Computed values

| compound | space group | functional | computed bandgap energy [eV] |
|---|---|---|---|
| Pt8CuAg3 | P-4m2 | HSEsol+SOC | 0.00 |